Within PBEsol, interstitial C segregated to the B20 CoSi(001)/TiN(111) interface with Ti termination of the TiN (area per solute 1.15 nm², supercell with 6:15 surface cells, rotation angle 0°, in-plane strains in TiN of 1.5% and -2.4%) (remark: not checked against measurements; an idealized interface, with no sites tried inside the TiN; the interface was relaxed in a higher electronic state) is found to have a segregation energy at the most stable site, relative to an interstitial site in bulk CoSi (negative = favourable) of -4.03 eV.
interstitial O at the coincidence interface of B20 CoSi(001) with bcc Ta(110) (one solute atom per 1.15 nm², matched at 6:15 surface cells, rotated by 1°, Ta strained by 2.7% and -3.2%) was studied in PBEsol (remark: not checked against measurements; an idealized interface, with no sites tried inside the Ta; the interface was relaxed in a higher electronic state), where its segregation energy at the most stable site, relative to an interstitial site in bulk CoSi (negative = favourable) equals -5.16 eV.
Within PBEsol, interstitial C at the coincidence interface of B20 CoSi(001) with Ta-terminated WC-type TaN(0001) (one solute atom per 1.54 nm², matched at 8:21 surface cells, rotated by 0°, TaN strained by -0.5% and -1.5%) (remark: not checked against measurements; an idealized interface, with no sites tried inside the TaN; the interface was relaxed in a higher electronic state) is found to have a segregation energy at the most stable site, relative to an interstitial site in bulk CoSi (negative = favourable) of -3.83 eV.
interstitial B at the coincidence interface of B20 CoSi(001) with O-terminated α-quartz SiO2(0001) (area per solute 1.54 nm², supercell with 8:7 surface cells, rotation angle 0°, in-plane strains in SiO2 of 2.9% and 1.8%) was studied in r²SCAN (remark: not checked against measurements; an idealized interface, with no sites tried inside the SiO2; the partner has distorted; the host has moments that may be an artifact; the interface was relaxed in a higher electronic state), where its segregation energy at the most stable site, relative to an interstitial site in bulk CoSi (negative = favourable) equals -3.30 eV.